DFT results

Task: estimate the PBE+D3 result for LiAgIn2Te4 (I-4).
Answer: mean electron effective mass 0.09 electron masses

Q: What does PBE give for orthorhombic tridymite (SiO2) (C2221)?
A: The mean electron effective mass is 0.55 electron masses.
In the lab, SiO2 (amorphous) shows an electron mass of 0.5 m_e (film, tunnelling effective mass, thermally grown thin oxide, Fowler-Nordheim tunnelling).

Q: What does PBEsol give for Y2InN3 (Immm)?
A: The mean electron effective mass is 0.37 electron masses.

Task: estimate the PBEsol result for Pb2SbNbO6 (Pmm2).
Answer: mean electron effective mass 0.50 electron masses

Q: What does LDA give for Al6PAs5 (P3m1)?
A: The mean electron effective mass is 0.31 electron masses.

Task: estimate the r2SCAN result for SrSnMoO6 (P312).
Answer: mean electron effective mass 0.85 electron masses

Task: estimate the GLLB-SC result for ordered Sc0.75In0.25N (Cmmm) (-2.4% equibiaxial strain in (001)).
Answer: mean electron effective mass 0.41 electron masses

Task: estimate the PBEsol result for BaPbZr2O6 (Pmm2).
Answer: mean electron effective mass 0.68 electron masses

Task: estimate the r2SCAN+rVV10 result for HfGeSn2O8 (Pmm2).
Answer: mean electron effective mass 0.26 electron masses

Task: estimate the PBEsol result for Li16TaNbP8O (R3) (+1% equibiaxial strain in (0001)).
Answer: mean electron effective mass 0.63 electron masses

Task: estimate the LAK result for In2GaAlS6 (P-6m2) (at a pressure of 0.5 GPa).
Answer: mean electron effective mass 0.21 electron masses

Q: What does PBE+D3(BJ) give for ordered MoSe1.5Te0.5 (P3m1) (+1% strain along the [11-20] axis, no transverse cell relaxation) (remark: doubtful)?
A: The mean electron effective mass is 0.53 electron masses.